DFT (PBEsol) gives SnS-type Janus monolayer SnSiS₂ having Si–S atoms on the top face and Sn–S atoms on the bottom face (structural relaxation initialized in a polar state) (remark: not checked against measurements; the polarization's branch is taken from another method; another form is lower than the polar one) an in-plane 2D polarization of 468 pC/m and an effective charge of a metal atom over its polar displacement of 4.4 e. HSE06 on r²SCAN+rVV10 geometries predicts that a single layer of NbOI₂-type NbOI₂ (+2% along the halogen-bridged axis, metal-oxygen chain axis held at its value, relaxed from the polar configuration) (remark: not checked against measurements) has an in-plane 2D polarization of 107 pC/m and an effective charge of a metal atom over its polar displacement of 9.4 e. HSE06 on r²SCAN+rVV10 geometries gives a monolayer of SnS-type Sn₂SeTe whose upper sublayer holds Sn and Se and whose lower sublayer holds Sn and Te (structural relaxation initialized in a polar state) (remark: not checked against measurements) an in-plane 2D polarization of 286 pC/m, an electrostatic potential step (vacuum above minus below) of 0.044 V and an effective charge of a metal atom over its polar displacement of 5.2 e.